DFT results

Q: What does GGA-PBEsol give for barium rhodium gallium arsenide (BaRh2GaAs) in #107 ((100) in-plane biaxial strain of +1%, no out-of-plane cell relaxation) (remark: without LO-TO splitting)?
A: The highest zone-center phonon frequency is 261 cm-1.

Task: estimate the HSE result for Ba2Te2Se3S in Fmm2.
Answer: formation energy -1.12 eV/atom

Task: estimate the GGA-PBEsol result for silver silicide (Ag5Si) in #189.
Answer: lowest optical phonon at the zone centre (negative if imaginary) 76.11 cm⁻¹

Task: estimate the MS2 result for sodium cadmium sulfide (Na2CdS2) in #156.
Answer: volume 22.1 Å³/atom

Task: estimate the PET-MAD-S 1.6 (machine-learned potential) result for Sc2S2Se in Immm.
Answer: shear modulus (Hill average) 38.56 GPa, Young's modulus (Hill average) 94.17 GPa, Poisson's ratio (Hill average) 0.221, longitudinal speed of sound in a polycrystal 5.643 km/s, transverse speed of sound in a polycrystal 3.377 km/s and elastic Debye temperature 391.8 K

Task: estimate the GGA-PBEsol result for strontium lutetium iron oxide (Sr2LuFeO6) in #225 (remark: not the ground state; doubtful: the gap is so narrow that the bands may be inverted).
Answer: hole mass (harmonic mean over directions) 1.553 m_e

Task: estimate the PBEsol+D3(BJ)-ATM result for intermetallic MgHfIrTl in #216.
Answer: theoretical smallest direct gap 1.027 eV

Task: estimate the mBEEF result for sodium tin gallium fluoride (NaSnGaF6) in #149.
Answer: mean electron effective mass 0.68 m_e

Q: What does HSE give for sodium osmium fluoride (NaOsF6) in #148?
A: The theoretical band gap is 3.57 eV.

Q: What does r²SCAN give for potassium silver tin chloride (KAgSnCl6) in #149?
A: The mean electron effective mass is 0.97 m_e.

Task: estimate the SevenNet-0+D3(BJ) (machine-learned potential) result for rubidium gold fluoride (RbAuF6) in #148.
Answer: bulk modulus 18 GPa

Task: estimate the r²SCAN result for intermetallic Ti3MoRu2 in #123.
Answer: volume 14.8 Å³/atom

Task: estimate the r2SCAN+D3(BJ) result for indium telluride (In3Te4) in #166 ([1-100] axis strained uniaxially by +1.5%).
Answer: lattice constant a 4.313 Å, lattice constant c 41.05 Å, density 6.503 g/cm³, mean distance to the nearest neighbour 2.932 Å, shortest distance from In to its first shell of neighbours 2.866 Å and longest distance from In to its first shell of neighbours 3.271 Å
Measurements on unstrained In3Te4 (hR7, R-3m) find a = 4.27, c = 40.9 Å.

Task: estimate the r²SCAN result for intermetallic TiIn in #51.
Answer: electron-phonon coupling constant λ 0.411 and electrons' mean free path at 300 K 3.782 nm

Task: estimate the PET-OMAD-S (machine-learned potential) result for Cs2Cd2SSe2 in C2/m.
Answer: volume 32.5 Å³/atom

Q: What does BLYP+SOC give for CuIn2PSe2 in I-4m2?
A: The formation energy is -0.42 eV/atom.